Simulation summary

compound	system	functional	remark	result
aqueous cleavage of the Si-C bond of SiH-CH2 at a corner of the cage Si4(CH2)6, whose other corners bear H (a cluster model of SiC) by water	3 additional explicit water molecules, pure water, associative mechanism	ωB97M-V/C-PCM//B3LYP-D4	this method missed its lab check	Gibbs energy barrier at 25 °C (largest rise from the reactants or any minimum reached first) 234.3 kJ/mol; log10 of the Eyring rate per bond in s⁻¹ (25 °C, in pure water) -28.3
OH⁻-mediated Nb–O bond scission in the Nb2O5 model cluster NbO(OH)2-ONbO(OH)2 in water	hydrolytic pathway, 1 M etchant, 3 added explicit waters	LC-ωPBE-D3(BJ)/SMD//B3LYP-D4	this method missed its lab check; rough, as its top isn't a saddle; the metal has fewer neighbors than in many solids, so may react far more easily than its film; the metal may hold too few waters; ωB97M-V's barriers on metals are below measured ones; forms with a further bridge, which can be much lower, were left out	Gibbs energy barrier at 25 °C (largest rise from the reactants or any minimum reached first) 25.1 kJ/mol; log10 of the Eyring rate per bond in s⁻¹ (25 °C, 1 mol/L of etchant) 8.4